Computed values

MoNbS8W2 (Imm2), neutral Mo-on-W antisite defect, 24-atom cell, from the pure elements | rVV10 | formation enthalpy -0.2 eV
La2MgY (P4mm), neutral missing La atom (next to 8 La and 4 Mg), 32-atom cell, from the pure elements | LDA (remark: doubtful: it includes the strain energy of another functional's geometry) | formation enthalpy 1.8 eV
AgCu3Pt (I4mm), neutral Ag-on-Pt antisite defect, 25-atom cell, from the pure elements | r2SCAN | formation enthalpy 0.3 eV
MnCo2Si (P4/mmm), neutral Mn vacancy, 32-atom cell, from the pure elements | r2SCAN | formation enthalpy 3.1 eV
ordered SrPd2Ga1.5Al0.5 (P-4m2), neutral missing Sr atom, 40-atom cell, from the pure elements | HSE06 (remark: doubtful: it includes the strain energy of another functional's geometry) | formation enthalpy 3.0 eV
CoIr3La2Si4 (P-4m2), neutral Si-on-Ir antisite defect (site 1 of 3), 30-atom cell, from the pure elements | r2SCAN | formation enthalpy 2.0 eV
BGaP2 (P3m1), neutral B-on-Ga antisite defect (site 1 of 2), 32-atom cell, from the pure elements | LDA (remark: doubtful: it includes the strain energy of another functional's geometry) | formation enthalpy 0.0 eV
K3SeTaTe3 (R3m), neutral missing Ta atom, 32-atom cell, from the pure elements | r2SCAN | formation enthalpy 3.3 eV
NbPd9Al2 (P4/mmm), neutral Al vacancy, 48-atom cell, from the pure elements | PBEsol | formation enthalpy 4.1 eV
AgBiCa (Cmc2_1), neutral Cu in an interstitial position, 24-atom cell, from the pure elements | BLYP (remark: doubtful: it includes the strain energy of another functional's geometry) | formation enthalpy 1.6 eV
Ga3Nb3Sb3Ti7 (P-62m), neutral missing Ti atom (15-fold site), 32-atom cell, from the pure elements | HSE06 (remark: doubtful: it includes the strain energy of another functional's geometry) | formation enthalpy 1.7 eV
PPt3Y (Pm), neutral missing Pt atom (9-fold site), 30-atom cell, from the pure elements | rev-vdW-DF2 (remark: doubtful: it includes the strain energy of another functional's geometry) | formation enthalpy 1.5 eV